Computed values

acid dissociation [Ce(H2PO4)2(H2O)6]⁺ ⇌ [Ce(HPO4)(H2PO4)(H2O)4] + 2 H2O + H⁺ in water, ligand, in any protonation state: phosphate by PBE0-D3(BJ)/SMD//B3LYP-D4 with no outer waters and a literature proton hydration energy (remark: the same calculation in ωB97M-V/SMD missed its lab check; the method's mean absolute error on like measurements is 4.1 log units) → pKa at 25 °C 4.1
the aqueous equilibrium [Pt(CH3N5)(OH)(H2O)2]⁺ ⇌ [Pt(CH2N5)(OH)(H2O)2] + H⁺, ligand, in any protonation state: 5-aminotetrazolate by ωB97M-V/C-PCM//B3LYP-D4 with no outer waters and a literature proton hydration energy (remark: the same calculation in ωB97M-V/SMD missed its lab check) → pKa at 25 °C 1.1
the aqueous equilibrium [Hf(C2O4)2(H2O)4] ⇌ [Hf(C2O4)2(OH)(H2O)2]⁻ + H2O + H⁺, ligand, in any protonation state: oxalate by ωB97M-V/SMD//B3LYP-D4 with no outer waters and a literature proton hydration energy (remark: this method missed its lab check; the method's mean absolute error on like measurements is 4.1 log units) → pKa at 25 °C -3.2, standard Gibbs energy of reaction at 25 °C -18.4 kJ/mol
the aqueous equilibrium [B(C2H3O2)(OH)2] + H2O ⇌ [B(C2H3O2)(OH)3]⁻ + H⁺, ligand, in any protonation state: acetate by r2SCAN-D4/SMD//B3LYP-D4 with 12 explicit outer waters (remark: the same calculation in ωB97M-V/SMD missed its lab check; the method's mean absolute error on like measurements is 2.6 log units) → pKa at 25 °C -0.9
the aqueous equilibrium [Hg(C3H3O4)(H2O)4]⁺ ⇌ [Hg(C3H3O4)(OH)(H2O)2] + H2O + H⁺, ligand, in any protonation state: malonate by DLPNO-CCSD(T)/CBS//B3LYP-D4 plus ωB97M-V/SMD solvation with no outer waters and a literature proton hydration energy (remark: the same calculation in ωB97M-V/SMD missed its lab check; the method's mean absolute error on like measurements is 4.4 log units) → pKa at 25 °C -3.7
conversion of aqueous [Co(C3H4N2)2(H2O)4]²⁺ to [Co(C3H4N2)2(OH)(H2O)2]⁺ and H⁺ accompanied by loss of one H2O, ligand, in any protonation state: imidazole by ωB97M-V/SMD//B3LYP-D4 with no outer waters and a literature proton hydration energy (remark: this method missed its lab check; the method's mean absolute error on like measurements is 4.1 log units) → pKa at 25 °C 9.6, standard Gibbs energy of reaction at 25 °C 54.8 kJ/mol
acid dissociation [Ba(C4H5O6)(H2O)8]⁺ ⇌ [Ba(C4H4O6)(H2O)6] + 2 H2O + H⁺ in water, ligand, in any protonation state: L-tartrate by r2SCAN-D4/SMD//B3LYP-D4 with no outer waters and a literature proton hydration energy (remark: the same calculation in ωB97M-V/SMD missed its lab check; the method's mean absolute error on like measurements is 4.0 log units) → pKa at 25 °C 3.3
the aqueous equilibrium [TeO(C6H4O2)(OH)3]⁻ ⇌ [TeO2(C6H4O2)(OH)2]²⁻ + H⁺, ligand, in any protonation state: catecholate by ωB97M-V/SMD//B3LYP-D4 with no outer waters and a literature proton hydration energy (remark: this method missed its lab check; the method's mean absolute error on like measurements is 4.1 log units) → pKa at 25 °C 11.8, standard Gibbs energy of reaction at 25 °C 67.4 kJ/mol